Simulation summary

Calculations on SnMgO2 [P4/nmm] with PBE+D3 (remark: doubtful: it includes the strain energy of another functional's geometry) yield an enthalpy of formation of -1.59 eV/atom.
With r2SCAN meta-GGA, we obtain for ZnAl3C3 [R3m] (remark: doubtful: it includes the strain energy of another functional's geometry) an enthalpy of formation of 0.05 eV/atom.
Calculations on an isolated sheet of HfTaSe4 [P2/m] (1-layer-thick film) with vdW-DF-cx yield an enthalpy of formation of -0.98 eV/atom.
Calculations on Al3InGa2Te4S4 [Pm] with r2SCAN meta-GGA (remark: doubtful: it includes the strain energy of another functional's geometry) yield an enthalpy of formation of -0.55 eV/atom.
With MACE-MPA-0 (machine-learned potential), we obtain for ScTaFe [Fmmm] an enthalpy of formation of -0.07 eV/atom.
With r2SCAN meta-GGA, we obtain for TiNbC [P3m1] an enthalpy of formation of -0.67 eV/atom.
With r2SCAN meta-GGA, we obtain for Ba2TiSnO6 [Fm-3m] (remark: doubtful: it includes the strain energy of another functional's geometry) an enthalpy of formation of -2.95 eV/atom.
Calculations on Hf2ZrCN [R3m] with PET-OMat-S (machine-learned potential) yield an enthalpy of formation of -1.17 eV/atom.